YNiZn3 (P2_1/m) / DFT-r2SCAN / elastic Debye temperature: 269.6 K
EuCuGa2 (Cmcm) / MACE-MPA-0 (machine-learned potential) / elastic Debye temperature: 227.6 K
NbB4 (C2/m) / DFT-HSE06 / elastic Debye temperature: 1018 K
Hf3Ti2TaN6 (C2/m) / DFT-PBEsol / elastic Debye temperature: 587.9 K
Cs2PbSbH (P2_1/m) / DFT-PBEsol / elastic Debye temperature: 104.1 K
Ca2Pt2SiGe5 (Amm2) / MACE-MPA-0 (machine-learned potential) / elastic Debye temperature: 221.0 K
AlGaS2Se (Cc) / DFT-r2SCAN / elastic Debye temperature: 298.9 K
GaAl4As5 (I-4m2) / PET-OMAD-S (machine-learned potential) / elastic Debye temperature: 352.5 K
Sc6As5Se (C2/m) / DFT-PBEsol / elastic Debye temperature: 422.7 K
AgCuF6 (R-3) / DFT-r2SCAN / elastic Debye temperature: 350.3 K
Ba3CaMg (Cmcm) / DFT-PBEsol / elastic Debye temperature: 122.9 K
In3Al4P2As5 (Cm) / DFT-HSE06 / elastic Debye temperature: 344.2 K